Calculated properties

Q: What does DFT-PBEsol give for VNi$_{3}$Se$_{4}$ (space group #44)?
A: The density of electronic states g(E) within roughly 0.4 eV on either side of the Fermi level is 0.795 states/eV per atom, the spin polarization near E$_{F}$ is 1.34 %, the highest spin magnetic moment among all atomic sites is 0.752 Bohr magnetons and the energy relative to the P$\bar{4}$3m ordering is 65.91 meV atom⁻¹.

Q: What does PBEsol+SOC give for BaMn$_{2}$PSb (space group #107) (FM spin arrangement)?
A: The density of electronic states g(E) within roughly 0.4 eV on either side of the Fermi level is 0.716 states/eV per atom, the highest spin magnetic moment among all atomic sites is 1.805 Bohr magnetons and the maximum absolute site-resolved orbital moment m$_{orb}$ is 0.037 Bohr magnetons.

Q: What does WC give for Ru$_{6}$Al$_{4}$SiGe (space group #12) (ε_[100] = +0.5%, uniaxial)?
A: The density of electronic states g(E) within roughly 0.4 eV on either side of the Fermi level is 0.571 states/eV per atom.

Q: What does MS-B86bl give for Cd3HfRh8 (space group P3m1) (on the lattice of Mg3HfRh8)?
A: The density of electronic states g(E) within roughly 0.4 eV on either side of the Fermi level is 0.710 states/eV per atom.